First-principles data

| Formula | Symmetry | System | Theory | E(ε) − E(0) [meV atom⁻¹] | Direction-averaged in-plane stress σip (positive for tension) [GPa] |
|---|---|---|---|---|---|
| monoclinic O4 V1 W1 | P21/c, monoclinic | under biaxial strain of +0.8% in the (010) plane | PET-OMat-S (machine-learned potential) | 1.196 | 2.122 |